Computed values

Calculations on the product complex of the gas-phase ligand exchange Pt(acac)2 + BCl3 → Pt(acac)Cl + BCl2OC(CH3)(CHC(CH3)(O)) (singlet; acac: acetylacetonate) with ωB97X-D3(BJ) yield a Pt-O distance (bond that the reaction breaks) of 3.29 Å, a Pt-O Mayer bond order (bond that the reaction breaks) of 0.00, a B-Cl distance (bond that the reaction breaks) of 4.02 Å, a B-Cl Mayer bond order (bond that the reaction breaks) of 0.00, a Pt-Cl distance (bond that the reaction forms) of 2.28 Å and a Pt-Cl Mayer bond order (bond that the reaction forms) of 0.82.